DFT results

gas-phase reaction TiEtCl3 → TiEtCl2 + Cl by PBE0-D3(BJ) -> Ti-Cl distance to the leaving ligand in the reactant 2.183 Å, total Wiberg-Mayer bond order to the leaving ligand 1.01, relaxed force constant of the bond that breaks 246 N/m, Bader charge on the leaving ligand in the reactant -0.57 e, electronic dissociation energy to unrelaxed fragments 447 kJ/mol
the gas-phase reaction TiHCl3 → TiHCl2 + Cl by PBE0-D3(BJ) -> Ti-Cl distance to the leaving ligand in the reactant 2.163 Å, total Wiberg-Mayer bond order to the leaving ligand 1.07, relaxed force constant of the bond that breaks 265 N/m, Bader charge on the leaving ligand in the reactant -0.54 e, electronic dissociation energy to unrelaxed fragments 432 kJ/mol
gas-phase reaction TiCl3(acac) → TiCl2(acac) + Cl, acac: acetylacetonato by PBE0-D3(BJ) -> Ti-Cl distance to the leaving ligand in the reactant 2.225 Å, total Wiberg-Mayer bond order to the leaving ligand 0.96, relaxed force constant of the bond that breaks 205 N/m, Bader charge on the leaving ligand in the reactant -0.57 e, electronic dissociation energy to unrelaxed fragments 366 kJ/mol
the gas-phase reaction TiCl(OiPr)3 → Ti(OiPr)3 + Cl by PBE0-D3(BJ) -> Ti-Cl distance to the leaving ligand in the reactant 2.245 Å, total Wiberg-Mayer bond order to the leaving ligand 0.83, relaxed force constant of the bond that breaks 208 N/m, Bader charge on the leaving ligand in the reactant -0.66 e, electronic dissociation energy to unrelaxed fragments 472 kJ/mol
gas-phase reaction TiFCl3 → TiFCl2 + Cl by PBE0-D3(BJ) -> Ti-Cl distance to the leaving ligand in the reactant 2.167 Å, total Wiberg-Mayer bond order to the leaving ligand 1.07, relaxed force constant of the bond that breaks 269 N/m, Bader charge on the leaving ligand in the reactant -0.52 e, electronic dissociation energy to unrelaxed fragments 411 kJ/mol